Simulation summary

When substitutional yttrium on the lanthanum site (next to 2 In, 2 La, 12 Ru and 4 Si) in La2Ru6InSi3 in Pmm2 (1 in 4) is calculated with PBEsol, the DOS near EF (about ±0.4 eV) is 0.849 states/eV per atom. We ran r2SCAN on substitutional selenium on the chlorine site in ordered Na3OBr0.5Cl0.5 in Fm-3m (1 in 4) and found that its net spin magnetic moment per cell is 1 μ_B and its maximum spin magnetic moment on a single atom is 0.137 μ_B. We ran PBE on the (0001) facet of hexagonal diamond silicon (12.7 Å film, hydrogen-capped) and found that its slab thickness between the outermost non-H nuclei is 10.29 angstrom and its d_min (non-H atoms only) is 2.355 angstrom. When the (001) facet of CrB-type nickel monoboride (10.4 Å film) is calculated with PBE, the surface formation energy is 2.50 J m-2. When a neutral selenium-on-tin antisite in HfSnS3Se in P3m1 (24-atom cell) is calculated with rVV10, the average outward displacement of the defect's nearest neighbors is -0.014 angstrom and the largest displacement of a host atom is 0.017 angstrom. When I substituting for Br (site 1 of 2) in Li2BrCl in Imma (1 in 8) is calculated with PET-OMat-S (machine-learned potential), the substitution energy E_sub is 0.96 eV. When ordered Ta0.5Nb0.5TiO4 in Pmmm is calculated with optB86b-vdW (remark: doubtful: it includes the strain energy of another functional's geometry), the ΔHf is -3.01 eV per atom. When a neutral silicon vacancy defect (site 3 of 3) in SnSi3CGe3 in P1 (32-atom cell) is calculated with PBE, the largest displacement of a host atom is 0.609 angstrom. We ran PBEsol on a neutral Ga vacancy (site 1 of 5) in Ga5AlP6 in P3m1 (48-atom cell, from the pure elements) (remark: doubtful: it includes the strain energy of another functional's geometry) and found that its formation energy is 4.22 eV. When substitutional manganese in iridium (Ir) (1 in 27) is calculated with PBEsol, the DOS near EF (about ±0.4 eV) is 0.861 states/eV per atom, the spin polarization near the Fermi level is 3.22 %, the net spin magnetic moment per cell is 0.702 μ_B and the maximum spin magnetic moment on a single atom is 2.109 μ_B. We ran r2SCAN on Sn6C5Ge in P3m1 and found that its unit-cell edge length a is 3.652 angstrom and its unit-cell parameter c is 18.47 angstrom. We ran PBEsol on HfZr5N6O3 in Cm and found that its mean nearest-neighbour (NN) distance of hafnium for a coordination number of 4 is 2.127 angstrom and its mean nearest-neighbour (NN) distance of zirconium for a coordination number of 4 is 2.140 angstrom.